Calculations on TiMnFe4 (space group F-43m) (+1.12% shear strain between [001] and [110]) with MS0 (remark: doubtful) yield a net moment of 1.70 μB per atom.
With LDA, we obtain for Co2GaGe (space group Fm-3m) (+1.5% uniaxial strain along [111]) a net moment of 0.22 μB per atom.
Calculations on LaMn2Si2N (space group Cmmm, orthorhombic) (-0.5% axial strain in the [100] direction) with PBEsol yield a net moment of 0.00 μB per atom.
Calculations on CoPtNi4 (space group C2/m, monoclinic) with PBEsol yield a net moment of 0.79 μB per atom.
With PBEsol, we obtain for Ca3IrO6 (space group Fm-3m, cubic) a net moment of 0.13 μB per atom.
Calculations on Sc3HfCo4 (space group Pmmm) (spins alternating (100) planes) with PBEsol yield a net moment of 0.00 μB per atom.
Calculations on Sr2MnWO6 (space group P21/c, monoclinic) (+0.8% isotropic strain within the (100) plane) with r²SCAN+rVV10 (remark: not the ground state) yield a net moment of 0.50 μB per atom.
Calculations on CoCuAuNi2 (space group P4mm, tetragonal) (+0.8% isotropic strain within the (001) plane) with PBEsol yield a net moment of 0.50 μB per atom.